DFT results

Within HLE16, ZrTi2Pt3Si3 (P3m1) (+2% biaxial strain in the (0001) plane) is found to have a conduction-band effective mass of 0.49 m0. Within GGA-PBEsol, SiC (silicon carbide) (P3m1, No. 156) (-1% strain applied along the [1-100] axis) is found to have a conduction-band effective mass of 0.35 m0. Experimentally, unstrained SiC (α, wurtzite, P63mc) has an electron mass of 0.6 m_e. CdSiP$_2$ (cadmium silicon phosphide) (I-42d, No. 122) (-2.4% strain applied along the [110] axis) was studied in mTASK, where its conduction-band effective mass equals 0.33 m0. Within GGA-PBEsol, Bi$_2$WO$_6$ (bismuth tungstate) (C2/m, No. 12) (-1% biaxial strain parallel to (100)) is found to have a conduction-band effective mass of 2.04 m0. GeS$_2$ (germanium disulfide) (Ibam, No. 72) was studied in MS1, where its conduction-band effective mass equals 0.63 m0. KBi$_2$NbO$_6$ (R3, No. 146) was studied in HSE06 (remark: doubtful), where its conduction-band effective mass equals 0.97 m0. Within LDA, C$_6$H$_5$NO$_3$ (P2$_1$/m, No. 11) (at 2 GPa) is found to have a conduction-band effective mass of 1.89 m0. PbCd$_4$S$_3$Se$_2$ (C2/m, No. 12) was studied in GGA-PBEsol (remark: doubtful: the gap is so narrow that the bands may be inverted), where its conduction-band effective mass equals 0.24 m0. HgMg4SSe4 (R3m) was studied in GGA-PBEsol, where its conduction-band effective mass equals 0.12 m0. Within r2SCAN+D3(BJ), C$_{12}$H$_8$N$_2$Se$_4$ (P-1, No. 2) is found to have a conduction-band effective mass of 0.51 m0. PbCdSnS3 (Imm2) was studied in r²SCAN (remark: doubtful), where its conduction-band effective mass equals 0.26 m0. Within mBEEF, CsBe$_4$As$_3$ (P4/mmm, No. 123) is found to have a conduction-band effective mass of 0.25 m0. Within GGA-PBEsol, ScInBr$_6$ (Fm-3m, No. 225) is found to have a conduction-band effective mass of 0.22 m0. Within HSE06, Tl2MnSiSe4 (I-42m) is found to have a conduction-band effective mass of 0.31 m0. Within HSE06, SrB$_2$PtO$_6$ (R-3, No. 148) (ε$_{biax}$ = -3.6% in the (0001) plane, all other strains zero) is found to have a conduction-band effective mass of 1.73 m0. Within GGA-PBEsol, MgZnSeTe (Pmm2) is found to have a conduction-band effective mass of 0.14 m0.